{"formula": "amorphous TiO₂ surface with an OH density of 4.1 nm⁻²", "case": "reaction [C5H13O2Si]* + Ru(tmm)(CO)3 → [C5H13O2Si]Ru(tmm)(CO)2* + CO (Ru(tmm)(CO)3 = tricarbonyl(trimethylenemethane)ruthenium) at a full inhibitor layer of trimethoxy(propyl)silane (bound by Si(nPr)(OMe)3 + H* → SiC5H13O2* + CH4O; 2.0 per nm²), less one molecule per cell,, 1.46 nm² surface unit cell", "xc": "r²SCAN+rVV10", "remark": "one patch of a glass that a learned potential made", "Bader charge on the reacting O atom in the transition state [e]": -1.40, "Bader charge on the reacting Ru atom in the transition state [e]": 0.88, "Bader charge on the reacting C atom in the transition state [e]": 1.14}
{"formula": "amorphous Al₂O₃ surface with an OH density of 7.2 nm⁻²", "case": "reaction O-[C3H9Si]* + MoOF4 → O-MoOF3* + [C3H9Si]F at a full inhibitor layer of (dimethylamino)trimethylsilane (bound by SiMe3(NMe2) + H* → SiC3H9* + C2H7N; 2.7 per nm²), 1.11 nm² surface unit cell", "xc": "r²SCAN+rVV10", "remark": "an unconfirmed saddle; one patch of a glass that a learned potential made; the slab has a lower form", "Bader charge on the reacting O atom in the transition state [e]": -1.41, "Bader charge on the reacting Si atom in the transition state [e]": 3.02, "Bader charge on the reacting Mo atom in the transition state [e]": 2.93, "Bader charge on the reacting F atom in the transition state [e]": -0.77}
{"formula": "amorphous SiO2 with 4.1 OH per nm²", "case": "reaction O-[C6H12BO2]* + MoCl5 → O-MoCl4* + [C6H12BO2]Cl at a full inhibitor layer of pinacolborane (bound by HBpin + H* → BC6H12O2* + H2; 2.8 per nm²), less one molecule per cell,, 1.45 nm² cell", "xc": "r²SCAN+rVV10", "remark": "one patch of a glass that a learned potential made; the slab has a lower form", "Bader charge on the reacting O atom in the transition state [e]": -1.40, "Bader charge on the reacting B atom in the transition state [e]": 2.31, "Bader charge on the reacting Mo atom in the transition state [e]": 2.19, "Bader charge on the reacting Cl atom in the transition state [e]": -0.63}
{"formula": "hydroxylated (1̄11) surface of monoclinic HfO₂, bearing 2.3 terminal and 2.3 bridging OH groups per square nanometre", "case": "reaction OH* + EtSH → SEt* + H2O (surface group's replacement), surface cell area 1.31 nm²", "xc": "r²SCAN+rVV10", "Bader charge on the reacting O atom in the transition state [e]": -1.22, "Bader charge on the reacting S atom in the transition state [e]": -0.44, "Bader charge on the reacting H atom in the transition state [e]": 0.38}
{"formula": "Ru(0001) with a (2×2) overlayer of 0.25 ML O in hcp hollow sites", "case": "reaction RuO4 → RuO3* + O*, 1.01 nm² surface unit cell", "xc": "r²SCAN+rVV10", "Bader charge on the reacting O atom in the transition state [e]": -0.90}
{"formula": "(0001) surface of rhenium carrying 1.0 O per nm² on the terrace", "case": "etch step *ReO2 + *O → ReO3(g) (the Re is an adatom, and takes O from the terrace), surface unit cell of 1.05 nm²", "xc": "r²SCAN+rVV10", "Bader charge on the reacting O atom in the transition state [e]": -1.10}
{"formula": "amorphous Ta2O5 with 4.7 OH per nm²", "case": "reaction O-H* + Mo(NtBu)2(NMe2)2 → O-Mo(NtBu)(NHtBu)(NMe2)2* (Mo(NtBu)2(NMe2)2 = bis(tert-butylimido)bis(dimethylamido)molybdenum), 1.27 nm² cell", "xc": "r²SCAN+rVV10", "remark": "crowded by its periodic images; one patch of a glass that a learned potential made; the slab has a lower form", "Bader charge on the reacting O atom in the transition state [e]": -1.18, "Bader charge on the reacting H atom in the transition state [e]": 0.60, "Bader charge on the reacting Mo atom in the transition state [e]": 2.28, "Bader charge on the reacting N atom in the transition state [e]": -1.24}
{"formula": "pristine (100) surface of TiN", "case": "reaction [C2H3O2]* + Mo(cht)(CO)3 → [C2H3O2]Mo(cht)(CO)2* + CO (Mo(cht)(CO)3 = tricarbonyl(cycloheptatriene)molybdenum) at a full inhibitor layer of acetic acid (bound by AcOH → C2H3O2* + ½ H2; 5.6 per nm²), less one molecule per cell,, 1.78 nm² surface unit cell", "xc": "r²SCAN+rVV10", "remark": "a spectator ligand has slipped on or left its metal; an unconfirmed saddle", "Bader charge on the reacting O atom in the transition state [e]": -1.27, "Bader charge on the reacting Mo atom in the transition state [e]": 1.47, "Bader charge on the reacting C atom in the transition state [e]": 1.19}
{"formula": "hydroxylated wurtzite ZnO(10-10), with 3.0 terminal OH, 3.0 bridging OH and 3.0 H2O per nm²", "case": "reaction O-H* + TiCl4 → O-TiCl3* + HCl (first ligand exchange), surface cell area 1.34 nm²", "xc": "r²SCAN+rVV10", "remark": "other bonds change too", "Bader charge on the reacting O atom in the transition state [e]": -1.15, "Bader charge on the reacting H atom in the transition state [e]": 0.43, "Bader charge on the reacting Ti atom in the transition state [e]": 2.17, "Bader charge on the reacting Cl atom in the transition state [e]": -0.50}
{"formula": "amorphous WO₃, OH coverage 4.1 nm⁻² (native WOx model)", "case": "reaction Hf(NMe2)4 → HfC8H24N4(H2)* (in which the surface's O-H bond parts, with what it took from the surface in brackets; Hf(NMe2)4 = tetrakis(dimethylamido)hafnium) at a full inhibitor layer of (dimethylamino)trimethylsilane (bound by SiMe3(NMe2) + H* → SiC3H9* + C2H7N; 2.7 per nm²), less one molecule per cell,, 1.46 nm² surface unit cell", "xc": "r²SCAN+rVV10", "remark": "an unconfirmed saddle; one patch of a glass that a learned potential made", "Bader charge on the reacting O atom in the transition state [e]": -1.16}
{"formula": "Cu2O(100) with 5.6 bridging OH per nm² (a model of copper's native oxide)", "case": "reaction O-H* + HfCl4 → O-HfCl3* + HCl at a full inhibitor layer of butanethiol (bound by BuSH + OH* → C4H9S* + H2O; 5.6 per nm²), less one molecule per cell,, 1.43 nm² cell", "xc": "r²SCAN+rVV10", "Bader charge on the reacting O atom in the transition state [e]": -1.24, "Bader charge on the reacting H atom in the transition state [e]": 0.35, "Bader charge on the reacting Hf atom in the transition state [e]": 2.45, "Bader charge on the reacting Cl atom in the transition state [e]": -0.40}
{"formula": "amorphous InGaZnO₄ surface with an OH density of 6.9 nm⁻²", "case": "reaction O-H* + AlMe3 → O-AlMe2* + CH4 (first ligand exchange), surface cell area 1.16 nm²", "xc": "r²SCAN+rVV10", "remark": "one patch of a glass that a learned potential made", "Bader charge on the reacting O atom in the transition state [e]": -1.26, "Bader charge on the reacting H atom in the transition state [e]": 0.45, "Bader charge on the reacting Al atom in the transition state [e]": 2.44, "Bader charge on the reacting C atom in the transition state [e]": -0.62}
{"formula": "hydroxylated monoclinic ZrO2(-111), with 4.5 bridging OH per nm²", "case": "reaction C6H11O* + H2 → C6H12O + H* at a full inhibitor layer of 3-hexyne (bound by hexyne + H* → C6H11*; 3.0 per nm²), 1.33 nm² cell", "xc": "r²SCAN+rVV10", "Bader charge on the reacting O atom in the transition state [e]": -1.21, "Bader charge on the reacting C atom in the transition state [e]": -0.13}
{"formula": "hydroxylated (111) surface of bixbyite-type Y₂O₃, bearing 3.1 bridging OH groups per square nanometre", "case": "reaction O-H* + HfCl4 → O-HfCl3* + HCl (first ligand exchange), surface cell area 1.94 nm²", "xc": "r²SCAN+rVV10", "remark": "the saddle may be that of another motion", "Bader charge on the reacting O atom in the transition state [e]": -1.33, "Bader charge on the reacting H atom in the transition state [e]": 0.34, "Bader charge on the reacting Hf atom in the transition state [e]": 2.48, "Bader charge on the reacting Cl atom in the transition state [e]": -0.32}
{"formula": "a-Si₃N₄ with 4.3 NH₂/nm² and 4.3 NH/nm²", "case": "reaction [C2H3O2]* + Ru(tmm)(CO)3 → [C2H3O2]Ru(tmm)(CO)2* + CO (Ru(tmm)(CO)3 = tricarbonyl(trimethylenemethane)ruthenium) at a full inhibitor layer of acetic acid (bound by AcOH + NH2* → C2H3O2* + NH3; 4.3 per nm²), less one molecule per cell,, 1.16 nm² surface unit cell", "xc": "r²SCAN+rVV10", "remark": "an unconfirmed saddle; one patch of a glass that a learned potential made; the slab has a lower form", "Bader charge on the reacting O atom in the transition state [e]": -1.23, "Bader charge on the reacting Ru atom in the transition state [e]": 0.90, "Bader charge on the reacting C atom in the transition state [e]": 1.15}
{"formula": "clean (110) surface of molybdenum", "case": "reaction [CHO2]* + Mo(CO)6 → [CHO2]Mo(CO)5* + CO at a full inhibitor layer of HCOOH (bound by HCOOH → CHO2* + ½ H2; 7.2 per nm²), less one molecule per cell,, 1.54 nm² surface unit cell", "xc": "r²SCAN+rVV10", "Bader charge on the reacting O atom in the transition state [e]": -1.25, "Bader charge on the reacting Mo atom in the transition state [e]": 1.43, "Bader charge on the reacting C atom in the transition state [e]": 0.68}